Calculated properties

Task: estimate the r²SCAN+rVV10 result for an O atom (bonded to Mo, and to 3 Co of the surface) of intact adsorbed MoOCl4 on bare Co(0001) (coverage 1.19 per nm²) (remark: at best metastable, as a reacted form is lower).
Answer: oxygen–molybdenum bond length 1.92 Å, shortest adsorbate–surface O–Co distance 1.97 Å, maximum bond length r_max(O–Co_surf) 2.06 Å and z coordinate relative to the highest non-hydrogen atom of the slab without adsorbate 1.4 Å